r2SCAN meta-GGA predicts that the (100) face of Zn3Rh4Sb (I4/mmm) (8.6 Å thin film) has an avg. NN distance rNN of 2.571 Å, a z_max − z_min of the slab's atomic positions of 6.885 Å and a smallest interatomic separation of 2.539 Å.
r2SCAN0+SOC gives Se substituting for O (site 3 of 3) in La2ZnPtO6 (P21/c) (1 in 24) a theoretical largest spacing between adjacent energy levels near the Fermi level of 3.945 eV and a theoretical energy of the lowest unoccupied state relative to the highest occupied state of 3.945 eV.